Simulation summary

* (101)-oriented alpha-cristobalite SiO2 with 4.9 Q3 Si-OH surface sites per nm², band of the Si-O stretch of OH bonded to Si (mixed with the motion of the slab's own bonds; 3 modes per cell) at the reacting site before the step Hf-O-H* + ZnEt2 → Hf-O-ZnEt* + C2H6 (earlier: HfCl4 binds at O-H and loses Cl as HCl, then H2O replaces the grafted group's Cl with OH, releasing HCl (three times)), slab model with a cell area of 1.6 nm²: DFT (PBEsol) (remark: not checked against measurements; rough, from few k-points) sum of the two in-plane components of the infrared intensity per cell 260 km/mol
* Pd_4/RuAl(110) (clean surface), lowest-energy isomer identified, without surface reaction: r²SCAN+rVV10 (remark: this method missed its lab check; the program warned about an electronic state; the slab's magnetism may be an artefact; this method wrongly makes the bulk metal magnetic) E_f/atom, referenced to the bulk metal 0.04 eV